PBEsol run on trimethylsilylated α-cristobalite SiO2(101) (2.4 OSiMe3/nm², 2.4 OH/nm²), band of the antisymmetric Si-C stretch of CH3 bonded to Si (mixed with the rock of CH3 bonded to Si; motion of the slab's own bonds; one mode per cell) at the reacting site before the step O-H* + HfCl4 → O-HfCl3* + HCl, 1.6 nm² supercell (remark: such values missed their lab check in r2SCAN+rVV10; one of several forms of this termination; less sure, as it couples to atoms that were held) finished: vibrational frequency in the harmonic approximation = 777 cm^-1
r2SCAN+rVV10 run on bare silicon (001) surface with a 2×1 reconstruction, band of the antisymmetric Ge-H stretch of GeH2 bonded to two Ge (mixed with the Ge-H stretch of GeH2 bonded to Ge; one mode per cell) at the reacting site after the step Ge2H6(g) → Ge2H5* + H* (at the two atoms of one dimer (bare Ge and bare Ge)), 2.4 nm² supercell (remark: the product may have lower forms) finished: vibrational frequency in the harmonic approximation = 2131 cm^-1, anharmonic wavenumber ν̃_anh (Morse approximation) = 2053 cm^-1, harmonic frequency of the deuterated isotopologue (D replacing H) = 1519 cm^-1